Computed values

Q: What does HSE06 give for Pd3Pt6ScY2 in C2/m (+0.75% biaxial strain in the (010) plane)?
A: The calculated energy gap is 0.0 eV.

Q: What does HSE06 give for w-BN in P63mc (+2.4% uniaxial strain along [1-100])?
A: The calculated energy gap is 6.6 eV.
Experimentally, unstrained BN (hexagonal, P63/mmc) has a band gap of 5.95 eV (single crystal, direct).

Q: What does r2SCAN+SOC give for In5N3As2 in C2?
A: The calculated energy gap is 0.0 eV.

Q: What does LAK give for NaCsO2Cl in Cm?
A: The calculated energy gap is 0.0 eV.

Q: What does LDA give for I2Br in C2?
A: The calculated energy gap is 0.8 eV.

Task: estimate the HSE06 result for Ga3Al2PAs4 in R3m (-2.4% uniaxial strain along [11-20]).
Answer: calculated energy gap 1.8 eV

Q: What does HSE06 give for CuAu-ordered In0.5Ga0.5P in P-4m2?
A: The calculated energy gap is 1.8 eV.
In experiments on In0.5Ga0.5P (phase not stated), the band gap is 1.83 eV (p-type layer in tandem cell).

Q: What does HSE06 give for NiSc2Mg2 in I4/mmm (+2% biaxial strain in the (001) plane)?
A: The calculated energy gap is 0.0 eV.

Task: estimate the PBEsol+DMFT result for NiAu2Sr2O2Se2 in I4/mmm.
Answer: calculated energy gap 0.3 eV

Q: What does HSE06 give for L10 AlTi (+3.6% shear strain between [001] and [110])?
A: The calculated energy gap is 0.0 eV.
Measurements on unstrained AlTi (phase not stated) find a band gap of 0 eV (metallic, no gap).

Task: estimate the B3PW91 result for AlSb.
Answer: calculated energy gap 2.2 eV
Measurements on AlSb (F-43m) find a band gap of 1.58 eV (indirect).

Task: estimate the GLLB-SC result for MoW3S5Se3 in P3m1 (-0.8% uniaxial strain along [11-20]).
Answer: calculated energy gap 1.1 eV

Q: What does SCAN+rVV10 give for LiNaH4O2BrI in Pm (at 4 GPa)?
A: The calculated energy gap is 4.7 eV.

Q: What does WC give for ordered Ga0.75Al0.25P in P-4m2?
A: The calculated energy gap is 1.5 eV.

Task: estimate the AM05 result for Ta2BaP2 in I4/mmm.
Answer: calculated energy gap 0.0 eV

Q: What does optB88-vdW give for Mo2W2Si7Ge in I4mm (at 4.5 GPa)?
A: The calculated energy gap is 0.0 eV.

Task: estimate the DD-PBE0 result for TlYSe2 in P63/mmc (+1% biaxial strain in the (0001) plane).
Answer: calculated energy gap 1.9 eV

Q: What does HSE06 give for Zn4CdS4Te in R3m?
A: The calculated energy gap is 1.1 eV.

Q: What does HISS give for ZrWSi2 in Imm2?
A: The calculated energy gap is 0.0 eV.

Q: What does GW (G0W0@r2SCAN) give for Na2RbSbSeS3 in Cm (on the lattice of CsNa2SbSeS3)?
A: The calculated energy gap is 4.1 eV.

Q: What does LDA give for HgZnSe2 in Pna21 (remark: doubtful: the gap is so narrow that the bands may be crossed or inverted)?
A: The calculated energy gap is 0.0 eV.

Task: estimate the LC-ωPBE result for hexagonal Li3Sb.
Answer: calculated energy gap 4.8 eV
Experimentally, it has a band gap of 1.0 eV (hexagonal, n-type).

Task: estimate the HSEsol result for Na3K3O2S in Cm.
Answer: calculated energy gap 2.3 eV

Task: estimate the r2SCAN-L result for RuZr2Ta2 in I4/mmm (on the lattice of Ta2Nb2Ru).
Answer: calculated energy gap 0.0 eV